Simulation summary

- unsupported 6-cation-layer (100) slab cleaved from ferroelectric o-ZrO$_{2}$ (Pca21), c-axis polarization, clean 1×2 cell, 1 substitutional Al on Zr and 1 substitutional F on O per 51 Å² cell, dopants in the second layer of cations: r2SCAN+rVV10 (remark: not checked against measurements) Al solution energy with corundum Al2O3 and HF as sources and monoclinic ZrO$_{2}$ and H$_{2}$O as sinks -0.664 eV per Al, Δ(E$_{vac}$,near − E$_{vac}$,far) on doping (faces near to and far from the dopants) 0.33 eV